Calculated properties

rhombohedral LaPaO₄ (space group R3̄m) by r²SCAN → r2SCAN electronic dielectric constant 5.02
cubic GaAl₃Sb₄ (space group P4̄3m) by r²SCAN → r2SCAN electronic dielectric constant 11.19
As2SeS2 (space group Pmn21) by r²SCAN → r2SCAN electronic dielectric constant 6.69
cubic Cs₄PbSi₃ (space group P4̄3n) by r²SCAN → r2SCAN electronic dielectric constant 5.76
MgSnP2 (space group P-4m2) by r²SCAN → r2SCAN electronic dielectric constant 8.44
cubic RbAu (space group Fm3̄m) by r²SCAN → r2SCAN electronic dielectric constant 3.83
VO(PO4) (space group P4/n) by r²SCAN → r2SCAN electronic dielectric constant 4.43
orthorhombic ZnGa₂GeN₄ (space group Pmn2₁) by r²SCAN → r2SCAN electronic dielectric constant 5.45
monoclinic Ag₂HgGeSe₃S (space group Cm) by r²SCAN → r2SCAN electronic dielectric constant 9.80
CuGaAl4Se8 (space group P-42m) by r²SCAN → r2SCAN electronic dielectric constant 6.22
orthorhombic Mg₂BeS₃ (space group Imm2) by r²SCAN → r2SCAN electronic dielectric constant 4.14
HgZn3BeSe5 (space group P1) by r²SCAN → r2SCAN electronic dielectric constant 6.92